Calculated properties

formula & case & method & remark & weakest principal phosphorus-31 hyperfine coupling [MHz] & ³¹P hyperfine parameter A$_{yy}$ (principal value of intermediate magnitude) [MHz] & largest-magnitude eigenvalue of A(³¹P) [MHz] \\
\hline
zinc-blende GaP & P vacancy (V$_\text{P}$), charge -2, spin 1/2, about C2 symmetry, nucleus: P with 4 Ga at 2.36 to 2.39 Å, 6.39 Å from the atom with the most spin, mean of 2 alike & HSE06 hybrid DFT & this charge is never the stable one; the isotropic part lacks core polarization & 62.4 & 64.3 & 72.2 \\